Computed values

Cu1 In2 Sc1 [No. 63]
functional: DFT (r2SCAN)
bulk modulus B: 85 GPa